According to ωB97M-V//ωB97X-D3(BJ), Ga(CF3)2⁻ formation from gaseous Ga(CF3)3 by electron-induced dipolar dissociation with loss of CF3⁺ (remark: not checked against measurements) has an E_th (thermochemical, 0 K) of 9.05 eV.

At the ωB97M-V//ωB97X-D3(BJ) level, e + CFClBrI → F + CClBrI+ + 2e (dissociative ionization, gas phase) shows an E_th (thermochemical, 0 K) of 12.17 eV.

At the PBE0-D3(BJ)//ωB97X-D3(BJ) level, the gas-phase dissociative ionization e⁻ + TiH(NHMe)3 → TiH(NHMe)2⁺ + NHMe + 2 e⁻ (remark: not checked against measurements) shows an E_th (thermochemical, 0 K) of 9.99 eV.

According to PBE0-D3(BJ)//ωB97X-D3(BJ), the gas-phase electron-impact dissociative ionization AgCl(C2H4) + e⁻ → Cl⁺ + Ag(C2H4) + 2e⁻ (remark: not checked against measurements) has an E_th (thermochemical, 0 K) of 17.15 eV.